| formula | symmetry | functional | result |
|---|---|---|---|
| tetragonal Cs₄VPo₄ | P4₂/nmc, #137 | r²SCAN+rVV10 | Cs 5p electron count per atom (filled states) 6.0; occupied Cs 5p band center relative to the valence band maximum -8.98 eV; V 3d electron count per atom (filled states) 3.7; occupied V 3d band center relative to the valence band maximum -1.66 eV; Po 6p electron count per atom (filled states) 4.9; occupied Po 6p band center relative to the valence band maximum -1.43 eV |
| monoclinic La₄FeCl₅ | C2/m, #12 | r²SCAN+rVV10 | Cl 3p electron count per atom (filled states) 5.3; chlorine 3p band centre (filled states only, Fermi level at zero) -6.30 eV |
| RaAlH5 | Pna21 | r2SCAN | Al 3p electron count per atom (filled states) 2.1; occupied Al 3p band center relative to the valence band maximum -3.26 eV; H 1s electron count per atom (filled states) 1.4; occupied H 1s band center relative to the valence band maximum -2.72 eV |
| Cs2Tl3AgF12 | R-3m | r2SCAN | Ag 4d electron count per atom (filled states) 9.9; occupied Ag 4d band center relative to the valence band maximum -0.58 eV; F 2p electron count per atom (filled states) 5.6; occupied F 2p band center relative to the valence band maximum -3.51 eV |
| orthorhombic LaCuGa₂Si | Imm2, #44 | r2SCAN | Ga 4s electron count per atom (filled states) 1.0; gallium 4s band centre (filled states only, Fermi level at zero) -7.47 eV; Ga 4p electron count per atom (filled states) 2.2; gallium 4p band centre (filled states only, Fermi level at zero) -3.82 eV; Si 3p electron count per atom (filled states) 2.9; silicon 3p band centre (filled states only, Fermi level at zero) -3.73 eV |
| monoclinic Y₃MnGa₃ | C2/m, #12 | r2SCAN | Y 4d electron count per atom (filled states) 2.0; yttrium 4d band centre (filled states only, Fermi level at zero) -1.60 eV; Mn 3d electron count per atom (filled states) 5.5; manganese 3d band centre (filled states only, Fermi level at zero) -3.03 eV; Ga 4s electron count per atom (filled states) 1.2; gallium 4s band centre (filled states only, Fermi level at zero) -6.26 eV |
| orthorhombic Rb₂KPuO₅ | Immm, #71 | r²SCAN+U | Rb 4p electron count per atom (filled states) 5.9; occupied Rb 4p band center relative to the valence band maximum -9.76 eV; K 3p electron count per atom (filled states) 6.0; occupied K 3p band center relative to the valence band maximum -12.47 eV; Pu 6d electron count per atom (filled states) 1.7; occupied Pu 6d band center relative to the valence band maximum -3.09 eV |
| monoclinic RbBi₂(SeO₃)F₅ | P2₁/c, #14 | r2SCAN | Se 4p electron count per atom (filled states) 2.1; occupied Se 4p band center relative to the valence band maximum -4.89 eV; O 2p electron count per atom (filled states) 4.9; occupied O 2p band center relative to the valence band maximum -2.86 eV; F 2p electron count per atom (filled states) 5.7; occupied F 2p band center relative to the valence band maximum -3.19 eV |
| hexagonal YPdAl | - | r2SCAN | Y 4d electron count per atom (filled states) 2.0; yttrium 4d band centre (filled states only, Fermi level at zero) -2.29 eV; Pd 4d electron count per atom (filled states) 9.3; palladium 4d band centre (filled states only, Fermi level at zero) -3.67 eV; Al 3p electron count per atom (filled states) 2.3; aluminum 3p band centre (filled states only, Fermi level at zero) -2.56 eV |
| tetragonal Pd₄CuAu | P4/mmm, #123 | r2SCAN | Pd 4d electron count per atom (filled states) 9.4; palladium 4d band centre (filled states only, Fermi level at zero) -2.32 eV; Cu 3d electron count per atom (filled states) 9.7; copper 3d band centre (filled states only, Fermi level at zero) -2.04 eV; Au 5d electron count per atom (filled states) 9.7; gold 5d band centre (filled states only, Fermi level at zero) -4.01 eV |
| monoclinic Y(SeO₃)F | P2₁/c, #14 | r2SCAN | Y 4d electron count per atom (filled states) 1.1; occupied Y 4d band center relative to the valence band maximum -3.51 eV; Se 4p electron count per atom (filled states) 2.1; occupied Se 4p band center relative to the valence band maximum -4.67 eV; O 2p electron count per atom (filled states) 4.9; occupied O 2p band center relative to the valence band maximum -2.55 eV |
| monoclinic MgAu₂Zn₂Ga₂ | C2/m, #12 | r2SCAN | Au 5d electron count per atom (filled states) 9.6; gold 5d band centre (filled states only, Fermi level at zero) -5.74 eV; Zn 3d electron count per atom (filled states) 10; zinc 3d band centre (filled states only, Fermi level at zero) -7.81 eV; Ga 4s electron count per atom (filled states) 1.5; gallium 4s band centre (filled states only, Fermi level at zero) -6.87 eV |